Computed values

With r2SCAN, we obtain for the 12 O atoms (those within 4 Å of the defect) at an O vacancy (charge 0; the missing O was bonded to 2 In, 1 Ga and 1 Zn; nearest metals In at 1.7 Å, Zn at 1.9 Å, In at 2.5 Å, Ga at 2.6 Å and Zn at 3.5 Å) in amorphous InGaZnO_x (In/Ga/Zn molar ratio 4/2/3) (remark: not checked against measurements; a learned potential made the glass; it may ionize in a larger cell) a mean initial-state O 1s binding-energy shift (relative to the same atoms without the defect) of 0.04 eV.
Calculations on a surface O atom (bonded to Si, and to Mo of the adsorbate; 0.1 Å above the adsorbate-free surface's top heavy atom) beside the adsorbed product of the step O-MoOCl3* + H2S → O-MoOCl2(SH)* + HCl (earlier: MoOCl4 binds at O-H and loses Cl as HCl) on low-cristobalite SiO2 (101) facet terminated by single silanols at 4.9/nm² (adsorption density 0.61 nm⁻²) with HSE06 ΔSCF on r2SCAN+rVV10 geometries (remark: its lab check passed, but had no case like this; the product may have lower forms; less sure, as electrons probably drifted into a level that the hole pulls down) yield a core-level O 1s binding energy (from the vacuum level of the adsorbate-free surface, calibrated to one measured line) of 538.08 eV and a core-level O 1s binding-energy shift (relative to the substrate's own line) of 0.12 eV.
With ωB97M(2)//PBE0-D3(BJ), we obtain for the gas-phase reaction CdI → Cd + I a bond dissociation enthalpy at 298 K of 99.2 kJ/mol.
Calculations on gaseous SiCpCl2⁻ (singlet, anion of: dichloro(cyclopentadienyl)silicon) with ωB97X-D3(BJ) yield a zero-point energy of 2.352 eV.